{"compound": "RbNaHfO3", "space_group": "Cmcm", "method": "the Bethe-Salpeter equation (on r2SCAN's bands)", "singlet–triplet energy gap ΔEST [meV]": 79.9, "BSE binding energy of the lowest singlet exciton [eV]": 0.758}